Computed values

compound; theory; remark; activation energy E_a (reference: reactants adsorbed separately) [eV]
the reaction Rh(MeCp)* + O* → Rh(cyclo[C(CH2)CHCHCHCH])* + OH* on Rh(100); r²SCAN+rVV10//rev-vdW-DF2; "the same calculation in rev-vdW-DF2 missed its lab check; a ligand is bound by another atom than usual; an adsorbate's ring lies on the surface, and has nearly left its metal; the barrier may be far too high, as the path may not begin at the reactant's lowest pose"; 1.27
reaction Al(CH3)3Cl* + ZrCpCl2* → Zr(CH3)CpCl2* + Al(CH3)2Cl* on Al-terminated D023-ZrAl3(110); r²SCAN+rVV10//rev-vdW-DF2; the same calculation in rev-vdW-DF2 missed its lab check; 1.09